Computed values

Within r²SCAN+rVV10, Zn(0001) on top of C(111) (diamond structure) is found to have an interface spacing of 2.65 Å.
Within r²SCAN with HSE06 band edges, PtSn2 on Ge(111) (remark: this method failed its lab check) is found to have a Φ_Bn of 0.74 eV and a Φ_Bp of -0.09 eV.
a rhombohedral Bi₂Te₃(0001)/cubic Na₂Se(111) junction was studied in r²SCAN+rVV10, where its interface separation energy equals 0.25 J m⁻², its shortest nearest-neighbour distance across the interface equals 3.15 Å and its dipole-induced potential shift at the interface equals 0.47 eV.
Within r²SCAN+rVV10, Re(0001) on top of Ti-terminated PbTiO₃(100) (tetragonal perovskite type) is found to have an interface spacing of 2.14 Å.